Calculated properties

formula & symmetry & functional & remark & result \\
\hline
rhombohedral In₃Al₂AsSb₄ & R3m & HSE06 & doubtful: the gap is so narrow that the bands may be inverted & mean electron mass 0.04 m_e \\
orthorhombic TaVAl & Imma & r²SCAN & - & volume 15.4 Å³/atom \\
tetragonal Ti₂NbMoN₂ & P4mm & r²SCAN & doubtful: the cells may differ in a second way, such as a distortion that only some of them made, so their differences needn't come from the stated change & energy of mixing from TiMoN and TiNbN in the P4/nmm structure 39.25 meV/atom \\
monoclinic Li₂Ta₃Nb₃O₁₆ & C2 & r2SCAN+D3(BJ) & - & mean electron mass 1.65 m_e \\